Simulation summary

Compound  Functional  Remark  Result
hexagonal SrPd₅(0001) on a hexagonal Zn(0001) substrate  r2SCAN+rVV10  -  ideal work of separation 3.13 J/m^2; shortest distance across the interface 2.55 Å; V_CPD 0.922 eV
trigonal Ta₂N(0001) on a cubic HoMg(111) substrate  r2SCAN+rVV10  -  ideal work of separation 3.12 J/m^2; shortest distance across the interface 2.18 Å; V_CPD 2.01 eV
orthorhombic BaNb₂O₆(021) on a cubic GaAs(100) substrate  r2SCAN+rVV10  -  ideal work of separation 0.525 J/m^2; shortest distance across the interface 1.91 Å; interfacial dipole shift -1.95 eV
Pnma GeS(100) on Pnma AlO2H(100)  r2SCAN+rVV10  -  ideal work of separation 0.346 J/m^2; shortest distance across the interface 2.87 Å; interfacial dipole shift -0.127 eV
I4/mmm Ba2ZnN2(001) on C2/m Al2O3(100)  r2SCAN+rVV10  -  ideal work of separation 0.831 J/m^2; shortest distance across the interface 1.96 Å; interfacial dipole shift -2.33 eV
F-43m ZnSe(100) on Fm-3m SrO(100)  r2SCAN+rVV10  -  ideal work of separation 0.860 J/m^2; shortest distance across the interface 1.94 Å; interfacial dipole shift 2.62 eV
I4/mmm In(110) on I4/mmm Mn3Ga(100)  r2SCAN+rVV10  -  ideal work of separation 1.81 J/m^2; shortest distance across the interface 2.72 Å; V_CPD -0.447 eV
orthorhombic BaPd(010) on a cubic YH₂(111) substrate, coincidence cell 2  r2SCAN+rVV10  -  ideal work of separation 0.560 J/m^2; shortest distance across the interface 2.88 Å; V_CPD -0.781 eV
tetragonal Zr₂Si(001) on a cubic Cu(111) substrate, coincidence cell 2  r2SCAN+rVV10  -  ideal work of separation 3.47 J/m^2; shortest distance across the interface 2.57 Å; V_CPD -0.705 eV
P-3m1 BaMg2As2(0001) on P63/mmc WSe2(0001)  r2SCAN+rVV10  -  ideal work of separation 0.402 J/m^2; shortest distance across the interface 2.99 Å; interfacial dipole shift -0.138 eV
tetragonal AgLaOS(001) on a cubic GaAs(100) substrate  r2SCAN+rVV10  -  ideal work of separation 1.63 J/m^2; shortest distance across the interface 2.30 Å; interfacial dipole shift -0.175 eV
Pc Ag2ZnSiO4(010) on Pnma BaI2(101)  r2SCAN+rVV10  -  ideal work of separation 0.831 J/m^2; shortest distance across the interface 2.49 Å; interfacial dipole shift -1.17 eV
tetragonal Pd₄Se(100) on a hexagonal WC(11-20) substrate, coincidence cell 2  r2SCAN+rVV10  -  ideal work of separation 5.00 J/m^2; shortest distance across the interface 2.22 Å; V_CPD 0.0765 eV
Ni(111)–Ta-terminated TaN(0001) (tungsten carbide type) interface  r2SCAN+rVV10  -  ideal work of separation 5.78 J/m^2; effective work of adhesion min(W_sep, 2γ_metal) 4.94 J/m^2; Young–Dupré contact angle 0 degrees; metal–substrate distance 2.15 Å
Fm-3m Yb(111) on Im-3m W(111), fit 3  r2SCAN+rVV10  -  ideal work of separation 2.99 J/m^2; shortest distance across the interface 2.74 Å; V_CPD -1.50 eV
cubic HoMg(100) on an orthorhombic AlGaN₂(100) [wurtzite (11-20)] substrate  r2SCAN+rVV10  this method failed a lab check: work of separation  ideal work of separation 3.74 J/m^2